First-principles data

## AgGa₂P₅ [#121]
r2SCAN, on the structure from HSE06+D3, of the electrons alone, at long wavelengths results
r2SCAN refractive index: 3.529
birefringence Δn (r2SCAN): 0.045

## Ga6ON5 [P3m1], wavelength: 555, thickness: 200
PBEsol, from the optical spectrum results
free-carrier plasma frequency ω_p: 2.15 eV

## Cu₅NiGa₂S₈ [#44]
DFT-r2SCAN results
theoretical density: 4.43 g cm⁻³
ΔE vs. competing phases: 157 meV/atom
energy of cohesion: 3.72 eV/atom
N(E_F): 0.58 per eV per atom

## CsSrI3 [Cmcm], (130) surface
DFT-r2SCAN results
valence band maximum below the vacuum level: 5.82 eV